Task: estimate the r2SCAN result for Ga8P7Sb (I-42m) (+1.6% biaxial strain in the (001) plane, other dimensions held).
Answer: calculated smallest direct gap 1.427 eV

Q: What does r2SCAN give for Cl2O2Sn2Zn (C2/m, No. 12)?
A: The cell volume per atom is 20.1 A^3/atom.

Q: What does PBEsol give for Ni2Pd4TaV (C222, No. 21)?
A: The cell volume per atom is 13.5 A^3/atom.

Q: What does PBEsol give for Co9AgCu2 (P-1) (-0.5% biaxial strain in the (001) plane)?
A: The magnetic moment per atom is 1.24 μB/atom.

Q: What does LDA give for SnV2W3 (Cmmm, No. 65)?
A: The DOS near EF (about ±0.2 eV) is 0.648 states/eV per atom.

Task: estimate the HSE06+BSE result for As2F6H8Ti (P-3m1, No. 164).
Answer: binding energy of the lowest zero-momentum exciton 3.246 eV, lowest optically allowed excitonic transition energy 4.882 eV and refractive index at 589 nm including excitonic effects 1.700

Q: What does r2SCAN give for Ba5Cr2O14V3 (P1, No. 1)?
A: The largest on-site spin moment is 1.870 μ_B.

Task: estimate the MACE-MPA-0 (machine-learned potential) result for CuSb2Se6 (C2/m) (remark: doubtful: it includes the strain energy of another functional's geometry).
Answer: formation energy per atom -0.06 eV per atom

Q: What does PBEsol+DMFT give for AsLaNNi2 (Cmcm, No. 63) (+4.5% shear strain between [001] and [010])?
A: The maximum dynamically screened moment of a d shell in the paramagnetic state is 0.113 μ_B, the highest instantaneous on-site magnetic moment of the d electrons is 1.057 μ_B and the quasiparticle mass renormalisation is 1.407.

Task: estimate the r2SCAN result for Ru3Co (Imm2).
Answer: DOS near EF (about ±0.2 eV) 0.943 states/eV per atom, Fermi velocity averaged over the Fermi surface 4.219 10⁵ m/s, spin polarization around the Fermi energy -1.74 %, G_VRH 161.6 GPa, VRH-averaged elastic modulus E 409.9 GPa and largest on-site spin moment 1.464 μ_B

Q: What does PBEsol give for Zn2Hg3Te5 (I-4m2)?
A: The G_VRH is 16.08 GPa, the VRH-averaged elastic modulus E is 43.09 GPa, the elastic stiffness c11 is 71.49 GPa, the elastic stiffness c12 is 25.34 GPa, the elastic stiffness c13 is 38.00 GPa and the elastic stiffness c33 is 58.01 GPa.

Task: estimate the HSE06 result for Li8Cu (I4/mmm) (+2% biaxial strain in the (100) plane).
Answer: calculated E_gap 0.00 eV

Q: What does r2SCAN give for PPbPt5 (P4/mmm, No. 123) (-1.2% biaxial strain in the (110) plane)?
A: The cell volume per atom is 16.2 A^3/atom.

Q: What does EAM (force field) give for AgCo2Cu4Ni (Pmm2, No. 25)?
A: The B0 is 127 GPa.

Task: estimate the LDA result for CaCrIrGe2 (I-4m2).
Answer: elastic stiffness c13 89.59 GPa, elastic stiffness c33 195.4 GPa, elastic stiffness c44 52.65 GPa, largest on-site spin moment 2.113 μ_B, E_MAE (easy axis > 0) 0.425 meV/atom and magnetocrystalline anisotropy energy per unit volume (positive values favor an easy axis) 4.010 MJ/m³

Task: estimate the PBEsol result for CoNi4Si3Y2 (P-4m2, No. 115) (+1% uniaxial strain along [100]).
Answer: magnetic moment per atom 0.21 μB/atom

Task: estimate the HSE06+D3 result for CS2 (P4_2/mnm, No. 136) (+2.25% biaxial strain in the (001) plane, other dimensions held).
Answer: mean distance to the closest neighbouring atom 1.542 Å, minimum first-shell coordination distance d_min of C 1.542 Å and largest C–ligand distance in the first coordination shell 1.542 Å

Q: What does PBEsol give for CoGa2MgSr (P4/mmm, No. 123) (spins alternating (001) planes)?
A: The calculated E_gap is 0.00 eV.

Q: What does PBEsol give for perovskite F3KZn (Pm-3m, No. 221) (+1.2% biaxial strain in the (110) plane)?
A: The electron effective mass m* is 0.44 m_0.

Task: estimate the rev-vdW-DF2 result for Pd3Sc2Y (P4/mmm, No. 123) (at 2.5 GPa).
Answer: DOS near EF (about ±0.2 eV) 0.684 states/eV per atom

Q: What does r2SCAN give for Ba3V2O8 (R-3m) (+1% uniaxial strain along [1-100])?
A: The median optical transition energy is 7.974 eV, the strain energy per atom is 0.387 meV/atom and the uniaxial stress σ (positive in tension) is 0.799 GPa.

Task: estimate the LDA result for Mo2S2SeTe (P3m1, No. 156) (-3% biaxial strain in the (0001) plane).
Answer: cell volume per atom 18.4 A^3/atom

Q: What does HLE17 give for PbSnSeTe (P63mc)?
A: The electron effective mass m* is 0.40 m_0.

Task: estimate the PBEsol result for AuFeNi2 (R-3m, No. 166).
Answer: calculated E_gap 0.00 eV

Task: estimate the r2SCAN-L result for Co2PdPt (P4/mmm, No. 123) (spins ferromagnetic).
Answer: DOS near EF (about ±0.4 eV) 1.029 states/eV per atom, spin polarization around the Fermi energy -67.93 % and largest on-site spin moment 1.940 μ_B

Q: What does LDA+U give for NiPt3O8 (P-3m1) (+2.25% biaxial strain in the (0001) plane)?
A: The hole eff. mass (directional harmonic avg.) is 2.484 m_0, the strain energy per atom is 14.87 meV/atom and the average of the two in-plane principal stresses (tension taken as positive) is 10.04 GPa.

Q: What does MACE-MPA-0 (machine-learned potential) give for Ge6Ni6Zr (P6/mmm, No. 191)?
A: The cell volume per atom is 13.8 A^3/atom.

Task: estimate the LDA result for MoNb3Se2Te6 (P3m1, No. 156) (-1.5% uniaxial strain along [1-100]).
Answer: calculated E_gap 0.00 eV

Q: What does r2SCAN give for BeGeNa2P2 (P3m1, No. 156)?
A: The cell volume per atom is 19.5 A^3/atom.

Q: What does PBEsol+DMFT give for RuV7 (I4/mmm, No. 139) (-4.5% uniaxial strain along [001])?
A: The maximum dynamically screened moment of a d shell in the paramagnetic state is 0.290 μ_B, the highest instantaneous on-site magnetic moment of the d electrons is 1.898 μ_B and the quasiparticle mass renormalisation is 1.262.

Q: What does PBEsol give for CrCu5 (Cmmm, No. 65) (on the lattice of CrPt5)?
A: The magnetic moment per atom is 0.70 μB/atom.

Task: estimate the PBEsol result for Co3FeMnNi3 (P4mm, No. 99) (+3.6% biaxial strain in the (001) plane, other dimensions held) (remark: doubtful).
Answer: strain energy per atom 32.40 meV/atom